Simulation summary

compound & space group & case & functional & As p-orbital character of the states at E$_{F}$ in the freestanding monolayer [%] & Cl s-orbital weight at E$_{F}$ in the free-standing layer [%] & Cl p-orbital character of the states at E$_{F}$ in the freestanding monolayer [%] & Er s-orbital weight at E$_{F}$ in the free-standing layer [%] & proportion of erbium d states in the Fermi-level density of states of the isolated monolayer [%] \\
\hline
Er$_{2}$AsCl$_{2}$ & P$\bar{3}$m1 & orbitals: As Cl Er & r²SCAN+rVV10 & 4 & 0.00 & 7 & 0.00 & 85 \\